First-principles data

With PBEsol, we obtain for GeSi3O8 in C2/m (remark: doubtful: it includes the strain energy of another functional's geometry) a formation energy of -2.47 eV per atom.

With PBE, we obtain for AuCuO<sub>4</sub> in Amm2, #38 a formation energy of 0.16 eV per atom.

Calculations on Li<sub>2</sub>Zn<sub>2</sub>AlSb in R3m, #160 with LDA yield a formation energy of -0.22 eV per atom.

Measurements on RbCl (Fm-3m) find a formation enthalpy of -435.1 kJ/mol, or -2.255 eV/atom (cubic, 298 K). With PBE+D4, we obtain for rock-salt rubidium chloride a formation energy of -2.08 eV per atom.